With r²SCAN+rVV10, we obtain for Hf5Pt2Cu3In3Pb2 (space group Cm) a mass density of 12.09 g/cm³, an energy relative to the most stable decomposition products of 53 meV/atom and a cohesive energy (E_coh) of 5.26 eV/atom.